compound; symmetry; system; functional; remark; result
As4CuSiSnZn; I-4; -; LDA; -; "polycrystalline longitudinal sound velocity 4.501 km/s; vt (polycrystal) 2.217 km/s; elastic Debye temperature θD 265.0 K"
AsSe2Tl; R3m; on the lattice of TlAsTe2; LDA; without LO-TO splitting; top zone-centre optical mode 184 cm^-1